Calculated properties

unsupported 6-cation-layer ZrO₂ (1̄11) slab cleaved from the monoclinic P21/c phase, Gd-doped at the slab center, 2 Gd on Zr sites and 1 oxygen vacancy per 44 Å², unpassivated
functional: PBEsol on r2SCAN+rVV10 geometries
remark: not checked against measurements
solution energy relative to bixbyite Gd₂O₃ and monoclinic ZrO₂: 0.639 eV per Gd
magnitude of the doping-induced change in the vacuum-level step: 0.41 eV

free-standing (101) slab of tetragonal (P42/nmc) Hf₀.₅Zr₀.₅O₂ with 6 cation layers, indexed on a 3.6 × 3.6 × 5.2 Å cell, Hf and Zr in alternate planes, bare, doped with 2 Gd for Hf and 1 O vacancy per 45 Å² cell, dopants in the middle layers
functional: one-shot HSE06 on r2SCAN+rVV10 orbitals and geometries
remark: not checked against measurements; the doped film is only metastable
solution energy relative to bixbyite Gd₂O₃ and monoclinic HfO₂: -0.258 eV per Gd